DFT results

Formula, System, Theory, Remark, Log10 of the uptake rate on Mo(110) over that on Ta2O5 (250 °C), Log10 of the uptake rate on Mo(110) over that on Ta2O5 (400 °C), Log10 of the uptake rate on Mo(110) over that on Ta2O5 (550 °C)
clean molybdenum (110) versus OH-terminated amorphous Ta2O5 (4.7 OH/nm²), "initial uptake of MoO2Cl2 after the inhibitor pyridine (100 Pa; a full layer wherever it stays), precursor supplied at 10 Pa", transition-state theory on optB88-vdW//r²SCAN+rVV10 (no better than guessing on published processes), "r2SCAN+rVV10 missed its lab check on sticking probabilities; first steps on ideal surfaces, not a film's selectivity; one patch of a glass that a learned potential made; the slab has a lower form; this approach missed its lab check on selectivity; uptake on Mo(110) is rough; uptake on Ta2O5 may be too high", -3.1, -3.5, -3.6